First-principles data

Si dangling bond (three O back bonds) near the interface of SiO2 with the polar faces of 4H-SiC, 4.6 Å into the amorphous SiO2 from interface 1, the Si face, (0001), of 4H-SiC against SiO2, total charge 0, reaction: Si• + HCl → Si-Cl + H by HISS (remark: one path at one site in one model; a higher saddle may be missing; not checked against measurements) → ETS relative to neutral DB + HCl(g) 0.60 eV
Si dangling bond (three O back bonds) near the SiO2/Si(001) interface (model 2), 2.6 Å into the amorphous SiO2 from interface 1, total charge 0, reaction: among the atoms of Si• + HCl, a step that breaks H-Cl and Si-H and forms Si-H and Si-Cl by RPBE (remark: one path at one site in one model; a more direct path may be much lower; not checked against measurements) → ETS relative to neutral DB + HCl(g) 1.47 eV
N_2O≡Si dangling bond near the Si(001)/Si2N2O interface, 3.5 Å into the amorphous Si2N2O from interface 1, total charge 0, reaction: Si• + HCl → Si-Cl + H by LC-ωPBE (remark: one path at one site in one model; an end point may not be fully relaxed; more than one step, with one saddle converged; not checked against measurements) → ETS relative to neutral DB + HCl(g) 1.46 eV
a Si dangling bond (backed by three O) near the interface of SiO2 on Si0.75Ge0.25(001) strained to Si, 3.6 Å into the amorphous SiO2 from interface 2, total charge 0, reaction: Si• + HCl → Si-Cl + H by RPBE (remark: one path at one site in one model; the released atom ends up bonded, not free; an end point may not be fully relaxed; more than one step, with one saddle converged; not checked against measurements) → ETS relative to neutral DB + HCl(g) 0.60 eV